DFT results

compound	system	method	average DOS within approximately ±0.2 eV of the Fermi level [states/eV per atom]	⟨v_F⟩ [10⁵ m/s]
β-CoGa	20 GPa	HISS	0.221	4.228